[Meep, on r2SCAN with the gap of HSE06] FeB2 [Pnma]: wire-grid extinction ratio at 365 nm = 45.1 dB, wire-grid transmittance at 365 nm = 61 %
[Meep, on r2SCAN] Gd2Ni2In [Cmmm]: wire-grid extinction ratio at 365 nm = 26.0 dB, wire-grid transmittance at 365 nm = 66 %
[Meep, on r2SCAN] B2 CoGa: wire-grid extinction ratio at 365 nm = 17.1 dB, wire-grid transmittance at 365 nm = 67 %
[Meep, on r2SCAN] Pr3BiTe2 [Cmmm]: wire-grid extinction ratio at 365 nm = 18.9 dB, wire-grid transmittance at 365 nm = 69 %
[Meep, on r2SCAN] Cu2SnTeSe2 [Imm2]: wire-grid extinction ratio at 365 nm = 19.5 dB, wire-grid transmittance at 365 nm = 69 %
[Meep, on r2SCAN] Y5N4 [P-3m1]: wire-grid extinction ratio at 365 nm = 12.2 dB, wire-grid transmittance at 365 nm = 74 %
[Meep, on r2SCAN] Y4SbTe3 [Pm-3m]: wire-grid extinction ratio at 365 nm = 14.8 dB, wire-grid transmittance at 365 nm = 72 %
[Meep, on r2SCAN] Y2MgPd3 [P-3m1]: wire-grid extinction ratio at 365 nm = 15.9 dB, wire-grid transmittance at 365 nm = 65 %
[Meep, on r2SCAN] KPd5 [P6/mmm]: wire-grid extinction ratio at 365 nm = 18.5 dB, wire-grid transmittance at 365 nm = 64 %
[Meep, on r2SCAN] Sc2Zr3N4 [P-3m1]: wire-grid extinction ratio at 365 nm = 14.5 dB, wire-grid transmittance at 365 nm = 70 %
[Meep, on r2SCAN] YCu2Si2 [I4/mmm]: wire-grid extinction ratio at 365 nm = 28.2 dB, wire-grid transmittance at 365 nm = 65 %
[Meep, on r2SCAN] Hf2CN [R-3m]: wire-grid extinction ratio at 365 nm = 13.9 dB, wire-grid transmittance at 365 nm = 72 %
[Meep, on r2SCAN] Ba11Mg8Bi14 [C2/m], gap: HSE06, wavelength: 365, period: 100, width: 30, height: 150: wire-grid extinction ratio at 365 nm = 32.4 dB, wire-grid transmittance at 365 nm = 65 %
[Meep, on r2SCAN with the gap of VASP's G0W0@r2SCAN] BaLaMgRuO6 [I-4], gap: G0W0, wavelength: 365, period: 100, width: 30, height: 150: wire-grid extinction ratio at 365 nm = 3.7 dB, wire-grid transmittance at 365 nm = 89 %
[Meep, on r2SCAN] TaWS4 [P-6m2]: wire-grid extinction ratio at 365 nm = 25.9 dB, wire-grid transmittance at 365 nm = 67 %
[Meep, on r2SCAN] SrRuO3 [Pnma]: wire-grid extinction ratio at 365 nm = 16.5 dB, wire-grid transmittance at 365 nm = 66 %
[Meep, on r2SCAN] Ca2Co4Ge3P [P4mm]: wire-grid extinction ratio at 365 nm = 26.8 dB, wire-grid transmittance at 365 nm = 65 %
[Meep, on r2SCAN] KMg5Ga3 [Cmcm]: wire-grid extinction ratio at 365 nm = 23.8 dB, wire-grid transmittance at 365 nm = 70 %
[Meep, on r2SCAN] Ti2Te [C2/m]: wire-grid extinction ratio at 365 nm = 28.6 dB, wire-grid transmittance at 365 nm = 65 %
[Meep, on r2SCAN+U with the gap of HSE06] SrV2O6 [Pnma]: wire-grid extinction ratio at 365 nm = 0.1 dB, wire-grid transmittance at 365 nm = 96 %
[Meep, on r2SCAN] Sc2N [R-3m]: wire-grid extinction ratio at 365 nm = 12.4 dB, wire-grid transmittance at 365 nm = 66 %
[Meep, on r2SCAN] Th7Ni3 [P63mc]: wire-grid extinction ratio at 365 nm = 27.7 dB, wire-grid transmittance at 365 nm = 69 %
[Meep, on r2SCAN] Ti3BiTe [P21/m]: wire-grid extinction ratio at 365 nm = 26.2 dB, wire-grid transmittance at 365 nm = 65 %
[Meep, on r2SCAN+U with the gap of HSE06] FeTiO3 [Cc]: wire-grid extinction ratio at 365 nm = 3.1 dB, wire-grid transmittance at 365 nm = 90 %